Q: What does DFT-PBEsol give for a sheet of CoTiO2Br2?
A: The ΔE_f is -1.63 eV/atom.

Task: estimate the r2SCANh result for Cs2Cu2TiSe4 (P4_2/mcm) (at p = 2 GPa).
Answer: calculated direct band gap 2.407 eV